Calculated properties

DFT (PBEsol) predicts that antipolar o-ZrO2 (Pbca) with 3.12% Ba cation substitution compensated by 1.56% vacancies on the O sublattice (clamped to the polar phase's (111) plane at -3% biaxial strain, in its own lowest orientation, one quasi-random Zr31BaO63 cell) (remark: not checked against measurements) has a short lattice constant of the pseudocubic cell of 4.984 Å, an intermediate pseudocubic lattice constant of 5.059 Å and a longest pseudocubic axis of 5.208 Å.
PBEsol on r2SCAN+rVV10 geometries gives LaScO3 perovskite ((001) film at +3% biaxial strain, space group P21/m, pseudocubic axes a ≤ b) (remark: this method missed its lab check) an ε∞,aa of 4.95, a high-frequency relative permittivity ε∞ in the b direction of 5.11 and an optical dielectric constant along the c axis of 5.12.
r2SCAN+rVV10 gives antipolar o-Hf0.5Zr0.5O2 (Pbca) with 12.5% Sm cation substitution compensated by 3.12% vacancies on the O sublattice (stress-free, one quasi-random Hf14Zr14Sm4O62 cell) an effective coordination of Sm atoms of 6.8, a mean bond length at Sm sites of 2.339 Å, an effective coordination of Hf atoms of 6.6, a mean bond length at Hf sites of 2.126 Å, an effective coordination of Zr atoms of 6.6 and a mean bond length at Zr sites of 2.144 Å.
TASK on r2SCAN geometries gives ZnO (hexagonal, P63mc) with 2.78% Y occupancy on the Zn site (1.2×10²¹ cm⁻³) (periodic array of neutral dopants, at the undoped r2SCAN lattice, no spin-orbit coupling) (remark: not checked against measurements) an EF relative to the CB edge (undoped host, equal number of excess electrons, jellium countercharge) of 1.150 eV.